With PBEsol, we obtain for Ti3PdAg2 in P4/mmm a ⟨ρλ⟩ (orientational average) of 6.776 10⁻¹⁶ Ω m², an ab-plane ρ × λ of 6.079 10⁻¹⁶ Ω m², a ρ0 × λ (∥ c) of 8.796 10⁻¹⁶ Ω m², a Voigt–Reuss–Hill shear modulus of 50.77 GPa, an E_VRH of 136.0 GPa and an elastic modulus C11 of 197.9 GPa.
With PBEsol, we obtain for RuY in P63/mmc, hexagonal a ⟨ρλ⟩ (orientational average) of 14.42 10⁻¹⁶ Ω m², an ab-plane ρ × λ of 38.86 10⁻¹⁶ Ω m², a ρ0 × λ (∥ c) of 6.389 10⁻¹⁶ Ω m², a Poisson's ratio (Voigt–Reuss–Hill average) of 0.331, a polycrystalline longitudinal sound velocity of 4.826 km/s and an aggregate shear-wave velocity VS of 2.423 km/s.
Calculations on AuV2C in R3m, rhombohedral with PBEsol yield a ⟨ρλ⟩ (orientational average) of 12.02 10⁻¹⁶ Ω m², an ab-plane ρ × λ of 10.43 10⁻¹⁶ Ω m², a ρ0 × λ (∥ c) of 17.30 10⁻¹⁶ Ω m², a Poisson's ratio (Voigt–Reuss–Hill average) of 0.306, a polycrystalline longitudinal sound velocity of 5.629 km/s and an aggregate shear-wave velocity VS of 2.978 km/s.
With PBEsol, we obtain for AgPtLu2 in P4/mmm, tetragonal a ⟨ρλ⟩ (orientational average) of 9.328 10⁻¹⁶ Ω m², an ab-plane ρ × λ of 9.246 10⁻¹⁶ Ω m², a ρ0 × λ (∥ c) of 9.498 10⁻¹⁶ Ω m², a Poisson's ratio (Voigt–Reuss–Hill average) of 0.343, a polycrystalline longitudinal sound velocity of 3.418 km/s and an aggregate shear-wave velocity VS of 1.670 km/s.